First-principles data

the reaction Ir(CH2CHCH2)3* + O* → Ir(CH2CHCH2)2(CH2CHCH)* + OH* on Ir(111) precovered with 5.0 O per nm², 1.61 nm² cell; harmonic transition-state theory on RPBE//rev-vdW-DF2 (remark: the barrier may be too high, as the path starts above the reactants' lowest state; may be too fast, as any rise to the separated fragments isn't counted); log10 of the forward rate coefficient in s⁻¹ per surface site at 200 °C, for unit coverages of the reactants: -0.1; log10 of the forward rate coefficient in s⁻¹ per surface site at 300 °C, for unit coverages of the reactants: 2.2; log10 of the forward rate coefficient in s⁻¹ per surface site at 400 °C, for unit coverages of the reactants: 3.8
the reaction Ru(EtCp)(dmpd)* → Ru(CH3C(CH2)CHC(CH2)CH2)(EtCp)* + H* on Ru(10-15) precovered with 5.9 O per nm², 1.69 nm² cell, dmpd: 2,4-dimethylpentadienyl; harmonic transition-state theory on RPBE//rev-vdW-DF2 (remark: the layer rearranges into a higher form than its reference, and a lower one may exist; the search may have missed a lower arrangement of the layer; may be too fast, as any rise to the separated fragments isn't counted); log10 of the forward rate constant in s⁻¹ at 200 °C: 2.8; log10 of the forward rate constant in s⁻¹ at 300 °C: 4.5; log10 of the forward rate constant in s⁻¹ at 400 °C: 5.7
bond-breaking step CCO* → C2* + oxygen adatom on rhodium (211) with a preadsorbed CHC density of 3.7 nm⁻², surface cell area 1.07 nm²; harmonic transition-state theory on r2SCAN+rVV10//rev-vdW-DF2 (remark: the same calculation in rev-vdW-DF2 missed its lab check on clean surfaces' barriers; the barrier may be too high, as the path starts above the reactants' lowest state; the layer rearranges into a higher form than its reference, and a lower one may exist; the slab's lower magnetic state isn't used); log10 of the forward rate constant in s⁻¹ at 200 °C: -15.8; log10 of the forward rate constant in s⁻¹ at 300 °C: -11.0; log10 of the forward rate constant in s⁻¹ at 400 °C: -7.5; log10 k<sub>b</sub> (s⁻¹ per site, unit coverages) at 300 °C: -1.0
reaction Al(CH3)2Cl* → Al(CH3)2* + Cl* on Al-terminated γ-TiAl(110) precovered with 7.3 Br per nm², surface cell area 1.37 nm²; harmonic transition-state theory on rev-vdW-DF2 (remark: this method missed its lab check on clean surfaces' barriers; the surface itself rearranges; the layer has a lower arrangement that the search missed; may include a further rebuilding of the surface; may be too fast, as any rise to the separated fragments isn't counted); log10 of the forward rate constant in s⁻¹ at 200 °C: 6.3; log10 of the forward rate constant in s⁻¹ at 300 °C: 7.3; log10 of the forward rate constant in s⁻¹ at 400 °C: 8.0
the reaction CCCC(CF2)O* → CCCC(CF)O* + F* on Al/Cu-terminated η2-CuAl(001) (axes b < c < a); harmonic transition-state theory on RPBE//rev-vdW-DF2 (remark: the saddle has no imaginary mode on a rigid slab; the saddle is mainly another motion than the bond's breaking); log10 of the forward rate constant in s⁻¹ at 200 °C: 9.0; log10 of the forward rate constant in s⁻¹ at 300 °C: 9.6; log10 of the forward rate constant in s⁻¹ at 400 °C: 10.0
the reaction SiHCl3* → SiCl3* + H* on Si-terminated Mo3Si(110) precovered with 3.7 N(CH3)2 per nm², 1.35 nm² cell; harmonic transition-state theory on RPBE//rev-vdW-DF2 (remark: the layer rearranges into a higher form than its reference, and a lower one may exist; the search may have missed a lower arrangement of the layer; may be too fast, as any rise to the separated fragments isn't counted; the reactant is unbound in this method, so this means little); log10 of the forward rate constant in s⁻¹ at 200 °C: -1.1; log10 of the forward rate constant in s⁻¹ at 300 °C: 1.1; log10 of the forward rate constant in s⁻¹ at 400 °C: 2.7
WSi<sub>2</sub>(112) surface reaction WOCl<sub>4</sub>* → WOCl<sub>3</sub>* + Cl* (tetragonal structure, Si-terminated slab, 6.4 at./nm² of preadsorbed Cl), surface cell area 1.24 nm²; harmonic transition-state theory on RPBE//rev-vdW-DF2 (remark: the surface itself rearranges; the layer has a lower arrangement that the search missed; may include a further rebuilding of the surface; only an estimate, as no saddle converged; may be too fast, as any rise to the separated fragments isn't counted; the reactant is unbound in this method, so this means little); log10 of the forward rate constant in s⁻¹ at 200 °C: 4.1; log10 of the forward rate constant in s⁻¹ at 300 °C: 5.6; log10 of the forward rate constant in s⁻¹ at 400 °C: 6.7
*SiI<sub>3</sub> → *SiI<sub>2</sub> + *I on the Co/Si-terminated CoSi<sub>2</sub>(110) facet; harmonic transition-state theory on optB88-vdW//rev-vdW-DF2 (remark: the same calculation in rev-vdW-DF2 missed its lab check on barriers; no saddle, as the path falls straight to the products); log10 of the forward rate constant in s⁻¹ at 200 °C: 10.8; log10 of the forward rate constant in s⁻¹ at 300 °C: 11.1; log10 of the forward rate constant in s⁻¹ at 400 °C: 11.2